DFT (LDA) predicts that a neutral In antisite on the Y site in Y2Zn2In (space group P4/mbm, #127) (30-atom cell, from the pure elements) (remark: doubtful: it includes the strain energy of another functional's geometry) has a formation energy E_f of 1.2 eV. r2SCAN+D3(BJ) gives a neutral Sb vacancy (site 2 of 3) in Ga8PAs4Sb3 (space group R3m) (48-atom cell, from the pure elements) (remark: doubtful: it includes the strain energy of another functional's geometry) a formation energy E_f of 2.7 eV. DFT (PBEsol) predicts that a neutral vacant Ba site in NaBa3SbO6 (space group R-3c, #167) (44-atom cell, from the pure elements) has a formation energy E_f of 8.4 eV. DFT (r2SCAN) gives a neutral vacant O site in HfPt2O6 (space group P-31m, #162) (27-atom cell, from the pure elements) a formation energy E_f of 2.8 eV. r2SCAN+D3(BJ) gives a neutral vacant Zn site in ZrPd6Zn (space group P4/mmm, #123) (32-atom cell, from the pure elements) a formation energy E_f of 2.7 eV. DFT (r2SCAN) predicts that neutral interstitial Mg in Mg3Cd5S6Se2 (space group Cm, #8) (32-atom cell, from the pure elements) has a formation energy E_f of 1.7 eV. DFT (LDA) predicts that a neutral vacant Ge site (next to 1 Ge and 3 Si) in SnGe4Si9 (space group R3m, #160) (42-atom cell, from the pure elements) (remark: doubtful: it includes the strain energy of another functional's geometry) has a formation energy E_f of 2.9 eV. OFR2 predicts that a neutral N interstitial defect in Mg2TiSn (space group P4/mmm, #123) (32-atom cell, from the pure elements) (remark: doubtful: it includes the strain energy of another functional's geometry) has a formation energy E_f of -2.5 eV.